DFT results

Within LDA on r2SCAN geometries, shear displacement of 1/6[11-2] across the (111) slip plane in Cu (space group No. 225) (3% tensile strain normal to the plane, including the work done against the constant normal stress) (remark: not checked against measurements) is found to have an unstable SFE with out-of-plane relaxation only of 161 mJ/m² and a generalized stacking fault energy (GSFE) at the end of the slip path, relaxed only normal to the fault plane of 39.4 mJ/m².

Within LDA on r2SCAN geometries, shear displacement of 1/3[2-1-10] across the (0001) slip plane in Zr (space group No. 194) (remark: not checked against measurements; the true top may lie between two points) is found to have a γ<sub>usf</sub>, relaxed parallel as well as perpendicular to the slip plane of 211 mJ/m².